{"formula": "bulk solid Ru(C₅H₅)(CO)₂I", "case": "molecular crystal, P21/c, Z = 4 (primitive cell), ordered model of the disordered structure", "xc": "rev-vdW-DF2", "mean r(Ru–I) [Å]": 2.732, "mean r(Ru–C) [Å]": 2.145, "min. intermol. O-H dist. [Å]": 2.44, "min. intermol. I-H dist. [Å]": 3.05, "min. intermol. C-H dist. [Å]": 2.90, "min. intermol. Ru-O dist. [Å]": 4.39}